Computed values

LaPt2–6H-SiC (0001) interface
functional: r2SCAN with HSE06 band edges
remark: this method failed its lab check
ΦBn: 1.55 eV
ΦBp: 1.36 eV

Pd2Ga–CdZnTe2 (110) interface
functional: r2SCAN with HSE06 band edges
remark: this method failed its lab check
ΦBn: 0.59 eV
ΦBp: 0.89 eV

P63/mmc Ti(10-10) on P21/c ZrO2(110)
functional: r2SCAN+rVV10 with HSE06 band edges
remark: this method failed a lab check: a barrier's change between two metals on one substrate
ΦBn: 1.18 eV
ΦBp: 4.02 eV

L12 Ni3Si (110)/cubic AlAs (110)
functional: r2SCAN+rVV10 with HSE06 band edges
remark: this method failed a lab check: a barrier's change between two metals on one substrate
ΦBn: 1.07 eV
ΦBp: 0.91 eV

TaTe2–InGaP2 (001) interface
functional: r2SCAN with HSE06 band edges
remark: this method failed its lab check
ΦBn: 1.19 eV
ΦBp: 0.54 eV

rhombohedral Sb (0001)/rhombohedral AlF3 (0001)
functional: r2SCAN+rVV10 with HSE06 band edges
remark: this method failed a lab check: a barrier's change between two metals on one substrate
ΦBn: 0.71 eV
ΦBp: 10.040 eV

amorphous Nb0.5Ti0.5O1.37N0.59 on a GaN substrate
functional: r2SCAN with hybrid band edges
remark: a learned potential made the glass; this method failed a lab check: barrier for electrons
conduction band offset (Nb0.5Ti0.5O1.37N0.59 relative to GaN): 0.071 eV

WSi2–Si (110) interface, with interfacial C
functional: r2SCAN with HSE06 band edges
remark: this method failed its lab check
ΦBn: 0.58 eV
ΦBp: 0.54 eV

NiZn–GaN (10-10) interface
functional: r2SCAN with HSE06 band edges
remark: this method failed its lab check
ΦBn: 1.13 eV
ΦBp: 2.02 eV

IrSi on Si(111), with segregated B
functional: r2SCAN with HSE06 band edges
remark: this method failed its lab check
ΦBn: 0.93 eV
ΦBp: 0.19 eV

Ga–InGaP2 (110) interface
functional: r2SCAN with HSE06 band edges
remark: this method failed a lab check: a barrier's change between two contacts on one III–V crystal; this method failed a lab check: a barrier's change between two nitrides or other such compounds on Si or Ge
ΦBn: 0.99 eV
ΦBp: 0.75 eV

TiAl2 on β-Ga2O3(001)
functional: r2SCAN with HSE06 band edges
remark: this method failed its lab check
ΦBn: -0.02 eV
ΦBp: 4.20 eV

rhombohedral Sb (0001)/tetragonal WO3 (001)
functional: r2SCAN+rVV10 with HSE06 band edges
remark: this method failed a lab check: a barrier's change between two metals on one substrate
ΦBn: -0.21 eV
ΦBp: 1.87 eV

rhombohedral Sb (0001)/cubic LaAlO3 (110)
functional: r2SCAN+rVV10 with HSE06 band edges
remark: this method failed a lab check: a barrier's change between two metals on one substrate
ΦBn: 1.68 eV
ΦBp: 3.19 eV

Mo–GaN (000-1) interface
functional: r2SCAN with HSE06 band edges
remark: this method failed its lab check
ΦBn: 1.89 eV
ΦBp: 1.26 eV

W5Si3 on ZnO(10-10)
functional: r2SCAN with HSE06 band edges
remark: this method failed its lab check
ΦBn: -0.07 eV
ΦBp: 2.57 eV